Task: estimate the DFT (r2SCAN) result for orthorhombic Sc2ZrAg (Imm2).
Answer: absorption of a small sphere in water (400 to 700 nm) 19 μm²/μm³ and absorption of a small sphere in water (700 to 1350 nm) 6.2 μm²/μm³